First-principles data

Compound & Symmetry & Case & Functional & Result \\
\hline
IrPd & I4₁/amd & at the lattice parameters of IrNi & HISS & density of states within about 0.2 eV of the Fermi level 0.594 states/eV per atom; mean Fermi velocity 6.540 10⁵ m/s \\
CoNi₄Si₃Y₂ & P4̄m2 & uniaxial [100] strain of +2% & TPSS & density of states within about 0.2 eV of the Fermi level 0.729 states/eV per atom; spin polarisation near the Fermi level -10.13 %; largest spin moment on one atom 1.655 μB \\